With DFT-PBEsol, we obtain for Al substituting for Ni at the coincidence interface of Si-terminated NiSi2(111) with N-terminated TiN(111) (one solute atom per 0.88 nm², matched at 7:12 surface cells, rotated by 10.9°, TiN strained by -2.8% and -2.8%) (remark: not checked against measurements; an idealized interface, with no sites tried inside the TiN) a segregation energy from a substitutional site in bulk NiSi2 (negative if bound) (most stable site) of -1.97 eV.

Calculations on NiSi₂ (fluorite, C1), Σ11 (113)[1-10] symmetric tilt GB, W on Ni site (one solute atom per 0.72 nm²) with RPBE (remark: not checked against measurements) yield a segregation energy from a substitutional site in bulk NiSi2 (negative if bound) (most stable site) of -0.78 eV.